First-principles data

Si0.5Ge0.5(100)-(2×1), with one H on each dimer atom, etch step (*Ge)2(*GeH)Si(OH) + H2O(g) + H2O(g) → (*Ge)2Si(OH)2 + *GeH2 + H2O(g) (H2O breaking the Si-Ge dimer bond, with a second H2O as the proton's relay), at the Si that starts bonded to O at 1.66, Ge at 2.39, Ge at 2.39 and Ge at 2.46 Å, whose 2.46 Å bond breaks, 1.22 nm² cell | transition-state theory on RPBE//r2SCAN+rVV10 (remark: r2SCAN+rVV10 missed its lab check on barriers; one random arrangement of the alloy) | log10 of the rate constant in s⁻¹ for reaction from the adsorbed state at 25 °C -11.4 | log10 of the rate constant in s⁻¹ for reaction from the adsorbed state at 250 °C -1.8
Si(001)-2×1 with H background coverage around the reaction site and one As surface atom at the nearest like site not bonded to that site, reaction SiHCl3(g) → SiHCl2* + Cl* (dissociative adsorption) at the two atoms of one dimer (bare Si and bare Si), no H on As, 2.36 nm² surface cell | transition-state theory on rev-vdW-DF2//r2SCAN+rVV10 (remark: r2SCAN+rVV10 missed its lab check on barriers) | log10 of the rate constant in s⁻¹ from the adsorbed state at 800 °C 10.9 | log10 of the rate constant in s⁻¹ from the adsorbed state at 1000 °C 11.0
clean InAs (110), reaction Al (adatom) + In (top layer) → Al (top layer) + In (adatom) (an adatom's exchange into the top layer), in-plane supercell area 1.57 nm² | transition-state theory on rev-vdW-DF2//r2SCAN+rVV10 (remark: not checked against measurements; its electronic state is in doubt) | base-10 logarithm of the barrier-crossing rate constant in s⁻¹ at 400 °C 8.2 | base-10 logarithm of the barrier-crossing rate constant in s⁻¹ at 550 °C 9.0 | base-10 logarithm of the barrier-crossing rate constant in s⁻¹ at 700 °C 9.6
hydroxylated hexagonal La2O3(0001), with 10.0 OH per nm², reaction O-H* + HfCl4 → O-HfCl3* + HCl (first ligand exchange), 1.20 nm² cell | transition-state theory on ωB97M-V//r2SCAN+rVV10 (remark: r2SCAN+rVV10 missed its lab check on barriers; a higher saddle may lie on the way; a lower path may exist; other bonds change too; the saddle may be that of another motion) | log10 of the rate constant in s⁻¹ from the adsorbed state at 100 °C -14.5 | log10 of the rate constant in s⁻¹ from the adsorbed state at 200 °C -8.7 | log10 of the rate constant in s⁻¹ from the adsorbed state at 300 °C -5.0 | log10 of the rate constant in s⁻¹ from the adsorbed state at 400 °C -2.3
SiO2(101) surface (α-cristobalite) bearing 4.9 OH/nm² as single silanols, reaction O-H* + AlEt3 → O-AlEt2* + C2H6 (first ligand exchange), in-plane supercell area 1.63 nm² | transition-state theory on ωB97M-V//r2SCAN+rVV10 with a CCSD(T) cluster correction (remark: r2SCAN+rVV10 missed its lab check on barriers) | log10 of the rate constant in s⁻¹ from the adsorbed state at 100 °C 4.6 | log10 of the rate constant in s⁻¹ from the adsorbed state at 200 °C 6.3 | log10 of the rate constant in s⁻¹ from the adsorbed state at 300 °C 7.4 | log10 of the rate constant in s⁻¹ from the adsorbed state at 400 °C 8.2
hydrogen-covered silicon (001)-2×1 surface containing rebonded SB steps, reaction BCl3(g) + H* → BCl2* + HCl(g) (exchange with a surface group; the two bonds swap partners) at a surface Si atom that is rebonded to a step, in-plane supercell area 4.73 nm² | transition-state theory on HSE06-D3(BJ)//r2SCAN+rVV10 (remark: not checked against measurements) | log10 of the rate constant in s⁻¹ from the adsorbed state at 800 °C 6.1 | log10 of the rate constant in s⁻¹ from the adsorbed state at 1000 °C 7.1
clean 2×1-reconstructed Si(001) surface with one C impurity just beneath the reaction site, reaction BH3(g) → BH2* + H* (dissociative adsorption) at the two atoms of one dimer (bare Si and bare Si), in-plane supercell area 2.36 nm² | transition-state theory on RPBE//r2SCAN+rVV10 (remark: r2SCAN+rVV10 missed its lab check on barriers) | log10 of the rate constant in s⁻¹ from the adsorbed state at 400 °C 11.8 | log10 of the rate constant in s⁻¹ from the adsorbed state at 600 °C 12.0 | log10 of the rate constant in s⁻¹ from the adsorbed state at 800 °C 12.2 | log10 of the rate constant in s⁻¹ from the adsorbed state at 1000 °C 12.3
adsorbate-free Cu(100), reaction MoO2Cl2 → MoO2Cl* + Cl* (dissociative adsorption), in-plane supercell area 1.01 nm² | transition-state theory on rev-vdW-DF2//r2SCAN+rVV10 (remark: r2SCAN+rVV10 missed its lab check on barriers) | log10 of the rate constant in s⁻¹ from the adsorbed state at 100 °C 11.3 | log10 of the rate constant in s⁻¹ from the adsorbed state at 200 °C 11.6 | log10 of the rate constant in s⁻¹ from the adsorbed state at 300 °C 11.7 | log10 of the rate constant in s⁻¹ from the adsorbed state at 400 °C 11.9
otherwise clean Si(001)-2×1 in which one P atom sits in the nearest like top site that has no bond to the site, reaction H* + H* → H2(g) (recombinative desorption) at neighbouring atoms of two dimers in one row (Si-H and Si-H), in-plane supercell area 2.36 nm² | transition-state theory on r2SCAN+rVV10 (remark: this method missed its lab check on barriers; a bare dimer is flat rather than buckled in some state) | base-10 logarithm of the barrier-crossing rate constant in s⁻¹ at 400 °C -2.8 | base-10 logarithm of the barrier-crossing rate constant in s⁻¹ at 600 °C 1.1 | base-10 logarithm of the barrier-crossing rate constant in s⁻¹ at 800 °C 3.5 | base-10 logarithm of the barrier-crossing rate constant in s⁻¹ at 1000 °C 5.2
otherwise H-covered Ge(001)-2×1 with its in-plane lattice constant strained by −1.5%, reaction Cl* + H* → HCl(g) (recombinative desorption; both atoms leave one Ge atom) with both atoms from the first of two neighbouring top atoms that aren't dimerised (GeH-Cl and GeH-H), in-plane supercell area 2.48 nm² | transition-state theory on HSE06-D3(BJ)//r2SCAN+rVV10 (remark: r2SCAN+rVV10 missed its lab check on barriers) | base-10 logarithm of the barrier-crossing rate constant in s⁻¹ at 300 °C -3.0 | base-10 logarithm of the barrier-crossing rate constant in s⁻¹ at 400 °C -0.5 | base-10 logarithm of the barrier-crossing rate constant in s⁻¹ at 500 °C 1.4
O(2×2)/Ru(0001) (θ = 0.25 ML, hcp hollow), reaction MoO2Cl2 → MoO2Cl* + Cl* (dissociative adsorption), in-plane supercell area 1.01 nm² | transition-state theory on rev-vdW-DF2//r2SCAN+rVV10 (remark: r2SCAN+rVV10 missed its lab check on barriers; a barrierless path may exist; the path was followed in a higher electronic state) | log10 of the rate constant in s⁻¹ from the adsorbed state at 100 °C 9.1 | log10 of the rate constant in s⁻¹ from the adsorbed state at 200 °C 9.9 | log10 of the rate constant in s⁻¹ from the adsorbed state at 300 °C 10.5 | log10 of the rate constant in s⁻¹ from the adsorbed state at 400 °C 10.8
W(110) with a terrace F density of 0.9 per nm², etch step *WF4 + *F → WF5(g) (the W is an adatom, and takes F from the terrace), 1.13 nm² slab cell | transition-state theory on RPBE//r2SCAN+rVV10 (remark: not checked against measurements; a higher saddle may lie on the way; the products lie above the transition state) | log10 of the first-order rate constant k (s⁻¹) for crossing the barrier at 25 °C -2.5 | log10 of the first-order rate constant k (s⁻¹) for crossing the barrier at 250 °C 3.7 | log10 of the first-order rate constant k (s⁻¹) for crossing the barrier at 600 °C 7.0
bare AlN(10-10), etch step CHF3(g) → CF2 (near the surface, with no covalent bond to it) + F (on 1 Al) + H (on 1 N) (CHF3 breaking its C-F bond), 0.93 nm² cell | transition-state theory on r2SCAN+rVV10 (remark: not checked against measurements) | log10 of the rate constant in s⁻¹ for reaction from the adsorbed state at 25 °C 8.7 | log10 of the rate constant in s⁻¹ for reaction from the adsorbed state at 250 °C 10.6 | log10 of the rate constant in s⁻¹ for reaction from the adsorbed state at 600 °C 11.8
clean GaN (10-10), reaction Mg(C5H5)2(g) → MgC5H5* + C5H5* (dissociative adsorption; MgC5H5 goes to the N atom and C5H5 to the Ga atom) at two top atoms that surface each other across a trough (bare Ga and bare N), in-plane supercell area 1.32 nm² | transition-state theory on HSE06-D3(BJ)//r2SCAN+rVV10 (remark: r2SCAN+rVV10 missed its lab check on barriers; a higher saddle may lie on the way; a lower path may exist; crowded by its periodic images; the saddle covers only a later part of the step) | log10(k/s⁻¹) from the start of the reaction path at 700 °C 10.8 | log10(k/s⁻¹) from the start of the reaction path at 900 °C 11.2 | log10(k/s⁻¹) from the start of the reaction path at 1100 °C 11.5
Si-substituted GaN(0001) (one Si at the closest equivalent top-layer position with no bond to the reaction site, surface otherwise H-covered), reaction CH3* + H* → CH4(g) (recombinative desorption) at two neighbouring top atoms (Ga-CH3 and Ga-H), 0.75 ML H coverage, 1.05 nm² surface cell | transition-state theory on rev-vdW-DF2//r2SCAN+rVV10 (remark: r2SCAN+rVV10 missed its lab check on barriers) | base-10 logarithm of the barrier-crossing rate constant in s⁻¹ at 700 °C 0.7 | base-10 logarithm of the barrier-crossing rate constant in s⁻¹ at 900 °C 2.9 | base-10 logarithm of the barrier-crossing rate constant in s⁻¹ at 1100 °C 4.4
bare a-Al2O3 slab, ligand transfer O* + NbF5 → O-NbF4* + F*, which hands F to a top Al atom (originally bonded to 3 O), 1.11 nm² slab cell | transition-state theory on r2SCAN+rVV10 (remark: not checked against measurements; a higher saddle may lie on the way; a ligand has nearly transferred in the adsorbed state; one patch of a glass that a learned potential made; other bonds change too) | log10 of the rate constant (s⁻¹) from the adsorbed state at 150 °C 7.8 | log10 of the rate constant (s⁻¹) from the adsorbed state at 250 °C 9.0 | log10 of the rate constant (s⁻¹) from the adsorbed state at 350 °C 9.7
Pt(111), with a quarter layer of O in fcc hollows (2×2), reaction Ru(dmbd)(CO)3 → C9H9O3Ru* + H* (dissociative adsorption; dmbd = 2,3-dimethylbutadiene), in-plane supercell area 1.07 nm² | transition-state theory on r2SCAN+rVV10 (remark: this method missed its lab check on barriers; a higher saddle may lie on the way; its electronic state is in doubt) | log10 of the rate constant in s⁻¹ from the adsorbed state at 100 °C -3.4 | log10 of the rate constant in s⁻¹ from the adsorbed state at 200 °C 0.1 | log10 of the rate constant in s⁻¹ from the adsorbed state at 300 °C 2.4 | log10 of the rate constant in s⁻¹ from the adsorbed state at 400 °C 4.1
amorphous InGaZnO4 with 6.9 OH per nm², reaction O-H* + SiH3(NiPr2) → O-SiH3* + HNiPr2 (first ligand exchange), 1.16 nm² cell | transition-state theory on rev-vdW-DF2//r2SCAN+rVV10 (remark: r2SCAN+rVV10 missed its lab check on barriers; a higher saddle may lie on the way; one patch of a glass that a learned potential made) | log10 of the rate constant in s⁻¹ from the adsorbed state at 100 °C 6.1 | log10 of the rate constant in s⁻¹ from the adsorbed state at 200 °C 7.4 | log10 of the rate constant in s⁻¹ from the adsorbed state at 300 °C 8.2 | log10 of the rate constant in s⁻¹ from the adsorbed state at 400 °C 8.8
clean Si(001)-2×1, reaction SiH2Cl2(g) → SiHCl2* + H* (dissociative adsorption; SiHCl2 goes to the Si atom and H to the Ga atom) at the two atoms of one dimer (bare Si and bare Ga), 2.36 nm² cell | transition-state theory on rev-vdW-DF2//r2SCAN+rVV10 (remark: r2SCAN+rVV10 missed its lab check on barriers) | log10 of the rate constant in s⁻¹ from the adsorbed state at 800 °C 8.7 | log10 of the rate constant in s⁻¹ from the adsorbed state at 1000 °C 9.2
β-Si3N4(0001) terminated with 6.0 NH2 and 6.0 NH groups per nm², reaction N-H* + MoF6 → N-MoF5* + HF (first ligand exchange), in-plane supercell area 1.50 nm² | transition-state theory on HSE06-D3(BJ)//r2SCAN+rVV10 with a ωB97M-V cluster correction (remark: r2SCAN+rVV10 missed its lab check on barriers; a lower path may exist) | log10 of the rate constant in s⁻¹ from the adsorbed state at 400 °C 3.6
hydroxylated wurtzite ZnO(0001), with 5.6 bridging OH per nm², etch step *Zn + *OH + HF(g) → *Zn-F + H2O(g) (HF turning OH into H2O), 1.08 nm² cell | transition-state theory on rev-vdW-DF2//r2SCAN+rVV10 (remark: not checked against measurements; a higher saddle may lie on the way; the polar slab has an unscreened field; the products lie above the transition state; the saddle covers only a later part of the step) | log10 of the rate constant for crossing the barrier from the initial state, in s⁻¹, at 25 °C 9.5 | log10 of the rate constant for crossing the barrier from the initial state, in s⁻¹, at 250 °C 11.0 | log10 of the rate constant for crossing the barrier from the initial state, in s⁻¹, at 600 °C 11.8
adsorbate-free Rh(111), reaction F* + H* → HF (ligand's removal by adsorbed hydrogen; following HF → F* + H*), in-plane supercell area 0.99 nm² | transition-state theory on RPBE//r2SCAN+rVV10 (remark: not checked against measurements; its electronic state is in doubt; r2SCAN+rVV10's magnetism here may be an artefact) | base-10 logarithm of the barrier-crossing rate constant in s⁻¹ at 100 °C 5.3 | base-10 logarithm of the barrier-crossing rate constant in s⁻¹ at 200 °C 7.1 | base-10 logarithm of the barrier-crossing rate constant in s⁻¹ at 300 °C 8.2 | base-10 logarithm of the barrier-crossing rate constant in s⁻¹ at 400 °C 9.1
clean Si(001)-(2×1) with a top layer of As, reaction N (adatom) + As (top layer) → N (top layer) + As (adatom) (an adatom's exchange into the top layer), in-plane supercell area 2.36 nm² | transition-state theory on RPBE//r2SCAN+rVV10 (remark: not checked against measurements) | log10 of the rate coefficient in s⁻¹ for the barrier crossing out of an intermediate at 400 °C 9.1 | log10 of the rate coefficient in s⁻¹ for the barrier crossing out of an intermediate at 600 °C 9.9 | log10 of the rate coefficient in s⁻¹ for the barrier crossing out of an intermediate at 800 °C 10.5 | log10 of the rate coefficient in s⁻¹ for the barrier crossing out of an intermediate at 1000 °C 10.8
Nb(110) with a terrace Cl density of 3.3 per nm², etch step *NbO + *Cl → NbOCl(g) (the Nb is an adatom, and takes Cl from the terrace), 1.23 nm² slab cell | transition-state theory on r2SCAN+rVV10 (remark: not checked against measurements; the products lie above the transition state) | log10 of the first-order rate constant k (s⁻¹) for crossing the barrier at 25 °C 3.3 | log10 of the first-order rate constant k (s⁻¹) for crossing the barrier at 250 °C 7.4 | log10 of the first-order rate constant k (s⁻¹) for crossing the barrier at 600 °C 9.6